When CrGe$_{2}$NaO$_{6}$ (No. 15) is calculated with HSE06, the calculated bandgap energy is 4.5 eV. When AlCaZn (No. 166) is calculated with r2SCAN, the calculated bandgap energy is 0.0 eV. We ran HSE06 on pyrochlore Lu$_{2}$O$_{7}$Sn$_{2}$ and found that its calculated bandgap energy is 4.4 eV. When C6H14Cl2MnN2O4 (P21) is calculated with HSE06, the calculated bandgap energy is 5.1 eV.